According to r2SCAN, K1 La1 S4 Si1 [P2₁] has a calculated band gap of 3.20 eV.
According to r2SCAN, Br2 Li1 O4 Sb3 [Amm2] has a magnetic moment of 0.00 μB/atom.
According to r2SCAN, Cu1 F4 Sr1 [I4/mcm] has a spin polarisation of a current along its best direction of 0.0 %, a largest altermagnetic splitting of 0.00 eV, a mean altermagnetic splitting of 0.000 eV and a lead of the best altermagnetic order over the best other of -1.2 meV per magnetic atom.
According to r2SCAN, Na1 S2 Ta1 [P6₃/mmc] has a density of 6.30 g/cm³, an energy above competing phases of -44 meV/atom and a cohesive energy of 5.11 eV/atom.
According to r2SCAN+rVV10, K3 P7 S19 [P2₁] has a formation energy of -0.50 eV/atom.
At the r2SCAN level, Ta2W2Co3 [P6/mmm] shows a formation energy of -0.03 eV/atom.
According to r2SCAN, Bi2 S5 Sn1 [Pbam] (remark: the crystal is unstable) has an energy given off on taking up O2 of 4.67 eV per molecule.
According to r2SCAN, TlMgCl₃ (thallium magnesium trichloride) [Pnma] has a volume of 24.6 Å³/atom.
According to r2SCAN, B1 H1 O1 [I4₁md] has a density of 2.09 g/cm³, an energy above competing phases of 104 meV/atom and a cohesive energy of 5.12 eV/atom.
At the r2SCAN level, Cu2 Mn1 O4 [P2₁/c] shows a calculated least direct gap of 0.79 eV.
According to r2SCAN, Cs1 Cu2 Se4 V1 [Ama2] has a formation energy of -0.86 eV/atom.
At the r2SCAN level, O6 Rb4 Sr1 [P3] shows a magnetic moment of 0.00 μB/atom.
At the r2SCAN, harmonic level, double perovskite Ba₂ScNbO₆ shows a lowest optical phonon at Γ (negative if imaginary) by r2SCAN of 109 cm⁻¹, a highest phonon at Γ without the LO shift by r2SCAN of 794 cm⁻¹, a lowest phonon among the waves that double the cell (negative if imaginary) by r2SCAN of 89 cm⁻¹, a most imaginary phonon (negative, or 0 if there is none) by r2SCAN of 0 cm⁻¹, a top of the phonon spectrum by r2SCAN of 794 cm⁻¹ and a mean phonon frequency by r2SCAN of 300 cm⁻¹.
According to r2SCAN+U fit to orders, Monte Carlo, Cr1 F6 K1 Ni1 [P4mm] has a Néel temperature by the fit to orders of 103 K.
According to PBEsol, Li1 N6 Na1 [C2/m] (compare: mixture) has a volume in PBEsol of 12.35 Å³ per atom and a formation energy in PBEsol of -0.164 eV per atom.
At the r2SCAN level, Ag4 K2 Se3 [C2/m] shows a formation energy of -0.63 eV/atom.